First-principles data

At the G0W0@ωB97X-D3(BJ)//ωB97X-D3(BJ) level, gaseous Rh(hfac)(CO) (name: carbonyl(hexafluoroacetylacetonato)rhodium) (remark: not checked against measurements) shows a binding energy of occupied level 25 counted down from the HOMO, degenerate levels counted once of 21.2 eV, a binding energy of occupied level 26 counted down from the HOMO, degenerate levels counted once of 22.3 eV, a binding energy of occupied level 27 counted down from the HOMO, degenerate levels counted once of 24.0 eV, a binding energy of occupied level 28 counted down from the HOMO, degenerate levels counted once of 24.8 eV, a binding energy of occupied level 29 counted down from the HOMO, degenerate levels counted once of 25.8 eV and a binding energy of occupied level 30 counted down from the HOMO, degenerate levels counted once of 33.0 eV.
At the G0W0@ωB97X-D3(BJ)//ωB97X-D3(BJ) level, gaseous Ir(hfac)(C2H4) (name: (ethylene)(hexafluoroacetylacetonato)iridium) (remark: not checked against measurements) shows a binding energy of occupied level 25 counted down from the HOMO, degenerate levels counted once of 20.6 eV, a binding energy of occupied level 26 counted down from the HOMO, degenerate levels counted once of 21.3 eV, a binding energy of occupied level 27 counted down from the HOMO, degenerate levels counted once of 22.3 eV, a binding energy of occupied level 28 counted down from the HOMO, degenerate levels counted once of 24.0 eV, a binding energy of occupied level 29 counted down from the HOMO, degenerate levels counted once of 24.6 eV and a binding energy of occupied level 30 counted down from the HOMO, degenerate levels counted once of 25.9 eV.